Calculated properties

Q: What does r2SCAN+rVV10 give for a single Mo adatom on Si-substituted Cu(100) (Si in 1/4 of the top layer) (remark: this method missed its lab check on metal adatoms; the adatom is metastable, as it's lower once it enters or rearranges the surface; functionals disagree on its spin; the added element's arrangement is assumed)?
A: The adatom adsorption energy, E_ads = E(slab+atom) − E(slab) − E(atom) is -2.760 eV.

Q: What does r2SCAN+rVV10 give for a lone Au adatom on a coherently strained 2 ML Au overlayer on Ru(0001) (remark: this method missed its lab check on metal adatoms; the adatom is metastable, as it's lower once it enters or rearranges the surface; the added element's arrangement is assumed)?
A: The adatom adsorption energy, E_ads = E(slab+atom) − E(slab) − E(atom) is -2.634 eV.

Task: estimate the DFT (PBEsol) result for a single W adatom on Pd_1ML/W(110) (pseudomorphic) (remark: the same calculation in r2SCAN+rVV10 missed its lab check on metal adatoms; the added element's arrangement is assumed).
Answer: adatom adsorption energy, E_ads = E(slab+atom) − E(slab) − E(atom) -4.850 eV

Task: estimate the RPBE result for a single Ru adatom on Ta(110) with Ag in a quarter of its top layer (remark: the same calculation in r2SCAN+rVV10 missed its lab check on metal adatoms; the added element's arrangement is assumed).
Answer: adatom adsorption energy, E_ads = E(slab+atom) − E(slab) − E(atom) -6.028 eV